Computed values

At the DD-PBE0 on HSE06 geometries level, a defect pair of Ca replacing Al and Ca replacing Al in wurtzite AlN (P6_3mc) (charge 0, spin 1, about C1 symmetry, nucleus: Al with 4 N at 1.84 to 1.89 Å, 1.84 Å from the atom with the most spin, mean of 2 alike) shows a ²⁷Al C_Q of 4.38 MHz and a net unpaired spin inside the atomic Voronoi polyhedron of -0.002 electrons.